Computed values

With HSE06+D3, we obtain for In2CdSiSb4 [I-42m, No. 121] a net moment of 0.0 μB per atom.
With r2SCAN, we obtain for Nb2ZnPb3O9 [Cm, No. 8] a net moment of 0.0 μB per atom.
Calculations on PbS [Pnma] with r2SCAN+rVV10 yield a net moment of 0.0 μB per atom.
With r2SCAN, we obtain for Co5TiSc2B2 [P4/mbm, No. 127] a net moment of 0.0 μB per atom.